trigonal ZrSnPtSe6 (space group P3m1), (0001) biaxial strain, ε = +1%
functional: HSE06+D3
volume: 24.7 Å³ per atom

tetragonal Ir3Ag2Cu2 (space group I4mm)
functional: SevenNet-0 (machine-learned potential)
volume: 14.7 Å³ per atom

rhombohedral Ba2PdSe (space group R-3m)
functional: DFT-PBEsol
volume: 34.4 Å³ per atom

monoclinic Al2Hf2O7 (space group C2/m)
functional: DFT-r2SCAN
volume: 12.3 Å³ per atom

rhombohedral Ag2TeI6 (space group R-3)
functional: rVV10
volume: 36.0 Å³ per atom

orthorhombic Cs2PdF3I (space group Amm2)
functional: vdW-DF2
volume: 28.3 Å³ per atom

rhombohedral GdCuF6 (space group R-3m)
functional: DFT-r2SCAN
volume: 11.2 Å³ per atom

cubic TiMo3 (space group Fm-3m), under 5 GPa pressure
functional: revTPSS
volume: 15.1 Å³ per atom